Computed values

Calculations on ScInSe$_2$ in P6$_3$/mmc (+2% biaxial strain parallel to (0001)) with HSE06 hybrid DFT yield a computed band gap of 0.57 eV.

Calculations on Ni$_2$PdZn$_3$ in P4/mmm with HSE06 hybrid DFT yield a computed band gap of 0.00 eV.